DFT results

At the r2SCAN meta-GGA level, hexagonal Gd3Au7Sn3 [P6_3/m, No. 176] shows a Gd-projected spin moment magnitude from a calculation with spin-orbit coupling of 7.04 μ_B.